| Formula | Space group | Case | Method | Remark | Result |
|---|---|---|---|---|---|
| Hf6InN | R-3 | (11-20) surface, 12.6 Å film | HSE06 | - | density of states within about 0.2 eV of the Fermi level 0.617 states/eV per atom |
| BiClMnS2 | No. 62 | (010)-oriented surface, 5.7 Å thick | PBEsol | not the ground state | net magnetic moment 0.97 μB per atom |
| AlHf3N | No. 63 | Ta on the Hf site (15-fold site), 1/18 substitution | HSE06 | - | density of states within about 0.4 eV of the Fermi level 0.356 states/eV per atom |
| Ti3Mo4RuN8 | Cm | neutral N vacancy (site 6 of 8), 32-atom cell | r²SCAN | - | density of states within about 0.4 eV of the Fermi level 0.333 states/eV per atom |
| Nb3Ti4 | No. 11 | neutral missing Ti atom (site 2 of 4), 28-atom host supercell, Nb-rich regime | vdW-DF3-opt1 | doubtful: it includes the strain energy of another functional's geometry | formation energy 1.96 eV |
| TaNb5Co7 | R3m | - | r2SCAN+rVV10 | - | formation energy -0.07 eV per atom |
| TiWO3 | C2/m | (100) surface, 15.6 Å film | PBEsol | - | density of states within about 0.2 eV of the Fermi level 0.432 states/eV per atom |
| In3Ir | No. 62 | (110)-oriented surface, 8.3 Å thick | r²SCAN | - | work function 4.14 eV |